DFT (PBEsol) run on ScGe3(0 0 1) surface [Cmcm, No. 63], t_film = 5.7 Å (remark: doubtful) finished: DOS near E_F (about ±0.2 eV) = 0.620 states/eV per atom
BLYP run on hexagonal TaB2(11-20) surface, t_film = 7.7 Å finished: DOS near E_F (about ±0.2 eV) = 0.237 states/eV per atom
DFT (PBEsol) run on AgIn5, thin film exposing the (110) face, approx. thickness 9 Å, Zn instead of the outermost In (remark: doubtful) finished: DOS near E_F (about ±0.2 eV) = 0.426 states/eV per atom
r²SCAN+rVV10 run on La3NiSn [P63/mmc], (10-10) surface, 19.2 Å film finished: DOS near E_F (about ±0.2 eV) = 1.023 states/eV per atom
rev-vdW-DF2 run on Au3CuIn2Sn6(10-10) surface [P-3m1, No. 164], t_film = 11.4 Å finished: DOS near E_F (about ±0.2 eV) = 0.405 states/eV per atom
vdW-DF3-opt2 run on Sr3AuIn3Ge2(10-10) surface [P-62m, No. 189], t_film = 19.6 Å finished: DOS near E_F (about ±0.2 eV) = 0.370 states/eV per atom
TM run on AgCuS6 [C2/m], sheet, 1 layer finished: DOS near E_F (about ±0.2 eV) = 0.357 states/eV per atom
optB88-vdW run on La2Rh2Zn, thin film exposing the (001) face, slab thickness of about 12 Å, indexed in the ordered cell, Rh atoms nearest the surface replaced with Cu finished: DOS near E_F (about ±0.2 eV) = 0.758 states/eV per atom